DFT results

| formula | space group | case | method | remark | formation enthalpy [eV] |
|---|---|---|---|---|---|
| AuIn₂Sn₂Sb (gold indium tin antimonide) | R-3m | neutral tin self-interstitial (Snᵢ), 24-atom supercell, elemental reference states | DFT-LDA | doubtful: it includes the strain energy of another functional's geometry | 0.2 |